crystal & space group & method & Fermi-level density of states [per eV per atom] \\
\hline
Ba3Mg2Al7 & R-3m & r2SCAN & 0.43 \\